the aqueous cleavage of the B-O bond of B(OH)2-OPO(OH)2 (a cluster model of borophosphosilicate glass) by water (helped by H3PO4), 3 further explicit waters, etchant at 1 mol/L, associative path by PBE0-D3(BJ)/SMD//B3LYP-D4 (remark: this method missed its lab check; the change with temperature is unreliable) → log₁₀(k_TST/s⁻¹) per bond (80 °C, [etchant] = 1 M) 7.6